First-principles data

antifluorite dilithium oxide by HSE => calculated E_gap 6.64 eV [experiment: band gap = 8.0 eV (single crystal)]